1. Li2TaNbO6 [R3], neutral Li vacancy (site 2 of 2), 40-atom cell, from the pure elements: PBEsol defect formation energy 5.6 eV
2. ordered HfS1.5Se0.5 [P3m1], neutral antisite S on the Se sublattice, 24-atom supercell, elemental reference states: PBE (remark: doubtful: it includes the strain energy of another functional's geometry) defect formation energy -0.4 eV
3. C1 N4 Si2 [Aea2], (100) facet, 8.3 Å thick film: PBE0@PBE calculated smallest direct gap 5.860 eV
4. Bi2 In1 S6 Sb1 [Cm], freestanding sheet, 2L: HSE06@PBE (remark: doubtful) electron affinity 5.0 eV
5. ordered Mg0.2Cd0.2Zn0.6S [R3m]: PET-OMat-S (machine-learned potential) volume 22 Å³ per atom
6. lithium zinc phosphide [F-43m], neutral antisite P on the Zn sublattice, calculated in a cell of 24 atoms: PBE+D3(BJ) (remark: doubtful) net spin moment of the cell 0.318 μB, largest spin moment on one atom 0.096 μB
7. ordered InSe0.5S0.5 [R3m], freestanding sheet, 2L: HSE06@PBE calculated smallest direct gap 1.906 eV
8. β-LiPb [Pm-3m]: PBE lattice constant a 3.562 Å, density 7.868 g/cm³, mean distance to the nearest neighbour 3.085 Å, shortest distance between two atoms 3.085 Å [observed: a = 3.561 Å (B2)]
9. indium antimonide, (110)-oriented film, thickness of about 12 Å, with substitution of the outermost Sb by Bi: PBEsol ionization potential 4.2 eV
10. ordered AlAs0.75P0.25 [P-43m]: PET-OMAD-S (machine-learned potential) shear modulus (Hill average) 37.25 GPa, Young's modulus (Hill average) 95.09 GPa, highest zone-centre vibration of the computed cell 390.8 cm⁻¹, energy of mixing from AlP and AlAs in the F-43m structure 3.763 meV/atom, Poisson's ratio (Hill average) 0.276, Vickers hardness (empirical estimate) 5.625 GPa
11. rock-salt scandium nitride, (001) facet, 15.7 Å thick film: PBEsol surface energy 1.3 J/m²
12. zinc selenide, (10-10)-oriented film, ~10 Å thick: LDA electron affinity 4.3 eV
13. ordered Sn0.25Si0.5Ge0.25O2 [C2]: PBEsol hole mass (harmonic mean over directions) 3.415 m_e, shear modulus (Hill average) 21.75 GPa, Young's modulus (Hill average) 43.06 GPa, highest zone-centre vibration of the computed cell 1070 cm⁻¹, energy of mixing from SnSi3O8 and SnGe3O8 in the C2 structure 10.35 meV/atom
14. Cr1 Fe2 Hf1 [P4/mmm]: PBEsol density of states within about 0.4 eV of the Fermi level 1.231 states/eV per atom
15. AuCu3-type YSn3 [Pm-3m]: MS2 density of states within about 0.4 eV of the Fermi level 0.460 states/eV per atom
16. In1 N6 Sc4 Y1 [Cm], Ti-on-Sc substitution (site 3 of 4), substituted fraction x = 1/8: r2SCAN lattice constant a 16.75 Å, lattice constant b 3.234 Å, lattice constant c 5.613 Å, mean distance from the doped site to its 6 nearest neighbours 2.197 Å, change in volume per atom -1.560 %
17. Pt2GeSi [Pmc21]: PET-MAD-S 1.6 (machine-learned potential) lowest optical phonon at the zone centre (negative if imaginary) -32.31 cm⁻¹
18. C1 Ge1 Si2 [Pmn2_1], (100) facet, 8.6 Å thick film: PBE ionization potential 4.7 eV
19. La2Ni2In [P4/mbm], (100) surface, 7.5 Å film: PBEsol surface energy 1.2 J/m²
20. scheelite zirconium germanate, (001) facet, 10.7 Å thick film: LDA calculated smallest direct gap 3.573 eV
21. ordered Mg0.5Cd0.5SnO3 [R3], Ga-on-Sn substitution (site 1 of 2), substituted fraction x = 1/8: vdW-DF-cx net spin moment of the cell 0.981 μB, largest spin moment on one atom 0.105 μB
22. PtNiAl2 [I4/mmm], (100) surface, 4.1 Å film: PBEsol surface energy 1.7 J/m²
23. Ba2 N2 Zn1 [I4/mmm]: PBE calculated band gap 0.5 eV
24. ordered CuGa0.5Al0.5Se2 [I-4], neutral Cu vacancy (site 1 of 2), 40-atom supercell, elemental reference states: r²SCAN+D3(BJ)-ATM (remark: doubtful: it includes the strain energy of another functional's geometry) defect formation energy 0.4 eV